DFT results

With PBEsol, we obtain for CdBe4S2Se3 in R3m a bulk elastic modulus of 76 GPa.
Calculations on HgZnPt₂Hf₂ in No. 12 with HSE06 yield a bulk elastic modulus of 166 GPa.
With SevenNet-l3i5 (machine-learned potential), we obtain for YAg4Ga in F-43m a bulk elastic modulus of 80 GPa.
With PBEsol, we obtain for Al₂GaIr in No. 63 a bulk elastic modulus of 139 GPa.
With MACE-MPA-0 (machine-learned potential), we obtain for In₂CdZr in No. 123 a bulk elastic modulus of 80 GPa.
Calculations on Zn₂CdBe₃Te₆ in No. 156 with PBEsol yield a bulk elastic modulus of 52 GPa.
Calculations on NbMoO₄ in No. 113 with CHGNet 0.3.0 (machine-learned potential) (remark: doubtful: it relaxed to a cell whose proportions differ from the given one's by over 8%) yield a bulk elastic modulus of 182 GPa.
Calculations on AlCaSi in No. 109 with SevenNet-l3i5 (machine-learned potential) yield a bulk elastic modulus of 57 GPa.